Simulation summary

According to HSE06 on r2SCAN geometries, an O atom (of a hydroxyl; neighbours Zn at 1.95 Å (which has 4 O), Zn at 2.11 Å (5 O), In at 2.35 Å (5 O); H at 0.972 Å; 0.97 Å from the defect) at interstitial H (charge -1; as a hydroxyl; nearest metals Zn at 2.4 Å, Zn at 2.5 Å, In at 2.7 Å, In at 2.8 Å and Ga at 3.2 Å) in amorphous InGaZnO4 (cooled at 270 K/ps) (remark: such values missed their lab check; a learned potential made the glass; metals trap two of the electrons, and in HSE06 such forms are almost never as stable as charge +1) has a C_Q(¹⁷O) of -5.91 MHz and a η (EFG) of 0.30. According to RPBE//rev-vdW-DF2, cyclo[CH2CH2CH2CH2CH2] adsorbed on the Al-terminated (001) surface of θ-CuAl2 (remark: the same calculation in rev-vdW-DF2 missed its lab check) has an adsorption energy ΔE_ads (exothermic negative) of 0.17 eV and a formation energy ΔE_f with respect to gaseous CH4 and H2 of 4.27 eV. According to r2SCAN+rVV10, a shorted metal-ferroelectric-metal structure of Pca2_1 Hf0.5Zr0.5O2(001) with Mo(110) as top and bottom electrodes (8 cation planes thick, ordered alloy, bcc Mo strained to fit the film, abrupt single-domain model, polarization counted from cubic fluorite, with 1/2 O removed and 1/2 F added for each outermost cation at its top interface, polarized away from the top interface, planes counted from the interface that the polarization points away from) (remark: not checked against measurements) has a DOS(E_F) of cation plane 7 of 0.0084 per eV per cation and a DOS(E_F) of cation plane 8 of 0.18 per eV per cation. At the HSE06 level, polar orthorhombic (Pca21) ZrO2 with Ge on 6.25% of the cation sites and uncompensated vacancies on 3.12% of the O sites (stress-free, one quasi-random Zr30Ge2O62 cell, single domain, axis 1 the long one and 3 along the polarization as counted from fluorite) (remark: not checked against measurements) shows a piezoelectric strain constant d31 of -5.0 pm/V, a piezoelectric strain constant d32 of -3.0 pm/V, a piezoelectric strain constant d15 of -5.6 pm/V and a piezoelectric strain constant d24 of 7.0 pm/V. At the transition-state theory on HSE06-D3(BJ)//r2SCAN+rVV10 level, HfI4 adsorbed on Cu2O(100) model of the Cu native oxide, with 5.6 bridging OH sites per nm² (1.43 nm² of surface per supercell) (remark: not checked against measurements; includes a rearrangement of the surface) shows an activation energy for molecular desorption from the Arrhenius equation at 250 °C of 2.21 eV, a log10 of the molecular desorption rate constant in s⁻¹ at 150 °C of -8.4, a log10 of the molecular desorption rate constant in s⁻¹ at 250 °C of -3.4, a log10 of the molecular desorption rate constant in s⁻¹ at 350 °C of 0.0 and a log10 of the molecular desorption rate constant in s⁻¹ at 450 °C of 2.4. At the PBEsol ΔSCF on HSE06 geometries level, an As atom (bonded to 1 H at 1.52 Å, 2 Ga at 2.44 to 2.48 Å and 1 Al at 2.79 Å; 1.0 Å into the GaAs from the interface) in a stack of Al2O3 on arsenic-terminated (001) GaAs (remark: atoms' shifts narrowly missed their lab check; one small model of the interface) shows an arsenic 3d binding energy minus its average over the interior of the GaAs of -0.09 eV, a ΔE_B(As 3d, initial state) relative to the GaAs interior mean of -0.36 eV and a total minus initial-state As 3d core-level shift (both relative to the mean line inside the GaAs) of 0.27 eV. According to LAK on r2SCAN geometries, an In atom (bonded to 5 O; 3.33 Å from the defect) at an O vacancy holding one H (charge -1; as H on metal; the missing O was bonded to 3 In; nearest metals In at 2.0 Å, In at 2.0 Å, In at 2.2 Å, In at 3.3 Å and In at 3.8 Å) in indium zinc oxide (amorphous, 2 In per 1 Zn) (remark: such values missed their lab check, which had only other elements; a learned potential made the glass; the structure isn't a minimum in HSE06; it may ionize in a larger cell; metals trap two of the electrons, and in HSE06 such forms are almost never as stable as charge +1; includes a lasting rearrangement of the glass) has a ¹¹⁵In nuclear quadrupole coupling constant (C_Q) of -129 MHz. According to TASK on r2SCAN geometries, rhombohedral InGaZnO4 (R3m) with Ge substituting for 25% of the Ga (3.1×10²¹ dopants per cm³) (host crystal with unmixed Ga and Zn layers at its undoped r2SCAN lattice constants, regularly spaced neutral dopants, without spin-orbit effects) (remark: not checked against measurements) has an E_F relative to the CB edge (undoped host, rigid bands, equal number of added electrons) of 1.899 eV and a N(E_F) of the undoped host with rigid bands filled to the same electron concentration of 3.3e+21 per eV per cm³. At the PBEsol on HSE06 geometries level, Ga on Si's site in α-quartz SiO2 [P3221] (charge 0, spin 1/2, about C1 symmetry, nucleus: Ga with 4 O at 1.76 to 2.00 Å, part of the defect, 2.0 Å from the atom with the most spin) (remark: HSE06, which gave the structure, may spread the hole too far) shows a ⁶⁹Ga quadrupole coupling constant of 54.8 MHz and an integrated spin magnetization in the atom's Voronoi volume of -0.008 electrons. At the r2SCAN+rVV10//rev-vdW-DF2 level, NiH(tmeda)Cl adsorbed on Al/Ni-terminated NiAl(110) (tmeda: tetramethylethylenediamine) (remark: the same calculation in rev-vdW-DF2 missed its lab check) shows a formation energy relative to Ni(s), CH4(g), NH3(g), HCl(g) and H2(g) of 3.56 eV. At the r2SCAN + one-dimensional multiphonon theory with HSE06 coupling level, an interstitial Ti atom (Ti_i) in GaN (total magnetic moment 0 μB for q = +4 and 1 μB for q = +3) (remark: the repulsion is overstated; such values missed their lab check badly, and real capture can be far faster) shows a hole capture cross section by direct multiphonon emission at 300 K for the defect in charge state +3 of 1.2e-22 cm². According to r²SCAN, O at the coincidence-lattice interface between Ir(111) and Si-terminated 3C-SiC(111) (most compressed Ir site, solute density 1/0.77 nm⁻², coincidence cell 4:3, twist 30°, ε(SiC) = 1.9%, 1.9%) (remark: not checked against measurements; an idealized interface, with no sites tried inside the SiC; the solute relaxes over 1 Å off that site) has a segregation energy from substitutional solution in bulk iridium (negative when the solute is bound) of -0.26 eV. According to r2SCAN on r2SCAN+rVV10 geometries, a C atom (in C5H4N; bonded to H and 2 C; one of 3 alike) of reacted pyridine (split into C5H4N (on Ir and O) and H (on Ir)) on (111) surface of iridium with 25% of its fcc hollows occupied by oxygen in a 2×2 superstructure (θ = 0.98 nm⁻²) (remark: other products may be lower) has a C Bader charge (ground state) of 0.06 e, a QTAIM charge of C in the presence of the core hole, including the hole's charge of -1.25 e, an extra electrons in the adsorbate's Bader volumes with the core hole relative to the ground state (overestimate of charge transfer) of 0.61 and a max–min spread in initial-state C 1s chemical shifts among like atoms of 0.44 eV. At the LDA on r2SCAN geometries level, 1/2[1-10](111) slip in NiSi2 [Fm-3m] (1.58 Å between the planes across the cut, both in-plane directions elongated by 2%) (remark: not checked against measurements) shows a γ_us (normal relaxation only) of 1191 mJ/m². According to scalar-relativistic r2SCAN, an isolated pair of neutral F and Ba atoms (lowest electronic state found) has an energy of the highest occupied orbital at an internuclear distance of 1.8 Å of -2.66 eV. According to PBEsol on r2SCAN geometries, slip by 1/6[11-2] on (111) in Ge [Fd-3m] (in the glide set, with 2×10²⁰ free holes per cm³) (remark: not checked against measurements) has a γ_us (normal relaxation only) of 1459 mJ/m² and a generalised stacking fault energy at complete slip, with relaxation restricted to the normal direction of 68.5 mJ/m². At the binary-encounter-Bethe (BEB) theory on Hartree-Fock orbitals with an ωB97M-V threshold level, gaseous MoH2F4 (name: tetrafluorodihydridomolybdenum) (remark: not checked against measurements; Hartree-Fock's electronic state may differ from DFT's) shows a total electron impact ionisation cross-section at 200 eV of 7.41 Å², a total electron impact ionisation cross-section at 500 eV of 4.94 Å² and a total electron impact ionisation cross-section at 1000 eV of 3.15 Å². According to GGA-PBEsol, TaNiP [Pnma] (r2SCAN-optimized geometry with lattice parameters b < a < c) has a resistivity–mean free path product for transport along a, constant-λ approximation of 39.6 ×10⁻¹⁶ Ω m², a resistivity–mean free path product for transport along b, constant-λ approximation of 42.6 ×10⁻¹⁶ Ω m², a resistivity–mean free path product for transport along c, constant-λ approximation of 38.8 ×10⁻¹⁶ Ω m² and a constant-mean-free-path ρλ (harmonic mean over the three principal axes) of 40.3 ×10⁻¹⁶ Ω m². According to r²SCAN, LaPdCd2 [Cmcm] (b > c > a) has a cell parameter a of 4.331 Å, a b-axis lattice constant of 10.133 Å and a lattice parameter c of 8.474 Å. According to r2SCAN+SOC + Boltzmann transport, D019 Al3Y (remark: the same calculation in r2SCAN missed its lab check) has an a-axis phonon-limited resistivity at 673 K of 56.4 micro-ohm cm, an electrical resistivity due to phonon scattering at 673 K, current along c of 23.4 micro-ohm cm and a directionally averaged electron-phonon resistivity at 673 K of 38.4 micro-ohm cm. According to LC-ωPBE-D3(BJ)/SMD//B3LYP-D4, the aqueous cleavage of the Si-N bond of Si(NH2)F2-NH2 (a cluster model of silicon nitride) by HF with H3O⁺ (3 further explicit waters, etchant at 1 mol/L, its parts already together, an alternative to the lowest path found, associative path) (remark: this method missed its lab check; rough, as a constrained structure stands in for a saddle; ωB97M-V's Si-N barriers are far below those from measured etch rates) has an overall free-energy barrier ΔG‡ (25 °C, largest climb from the reactants or any earlier minimum) of 81.3 kJ/mol. According to HSE06 (partly with r2SCAN force constants) + T-matrix and Boltzmann transport, an interstitial B atom (B_i) in Si ([defect] = 1×10²⁰ cm⁻³, q = +1, ignoring scattering from mobile carriers) (remark: the same calculation in r2SCAN missed its lab check on dopants that give free carriers; from a small supercell, whose images affect the defect strongly) has a lattice thermal conductivity κ_L at 300 K with the defect modeled as a massless force-constant perturbation of 121 W m⁻¹ K⁻¹. According to r²SCAN, Hf0.5Zr0.5O2 in the tetragonal P42/nmc structure with Lu replacing 6.25% of the cations, charge-balanced by vacancies on 1.56% of the O sites (coherent with the (111) plane of the polar phase at +2% biaxial strain, in its own most stable orientation, one SQS supercell (Hf15Zr15Lu2O63)) (remark: the same calculation in r2SCAN+rVV10 missed its lab check; the tetragonal cell is distorted, and is tetragonal only on average) has a mean static dielectric constant at fixed strain of 42.3, a zero-frequency out-of-plane permittivity, strain-clamped, with the fourfold axis roughly 55° from the film normal of 26.3, a lowest principal low-frequency permittivity at constant strain, electronic plus ionic of 20.7, an intermediate principal component of the static permittivity tensor (clamped) of 31.9 and a highest principal component of the static clamped-strain permittivity of 74.1. According to DD-PBE0, N on O's site in amorphous In-Ga-Zn oxide (In:Ga:Zn = 2:1:3) (at an O site originally bonded to Zn at 1.89 Å, In at 2.05 Å, In at 2.12 Å, Fermi level at the conduction band minimum, against ½N2 and ½O2) (remark: a learned potential made the glass; not checked against measurements, and a related check on crystals missed; a single hole may be bound too weakly; one site in one model) has a defect formation energy E^f[X^q] for q = 0 of 4.63 eV.